r2SCAN gives a (1 1 2)-oriented tetragonal tantalum germanide Ta₂Ge surface (space group I4/mcm, #140) (slab: large) a r²SCAN adsorption energy of H of -1.34 eV, a r²SCAN adsorption energy of S of -3.01 eV and a r²SCAN adsorption energy difference ΔE_H* − ΔE_S* of 1.67 eV.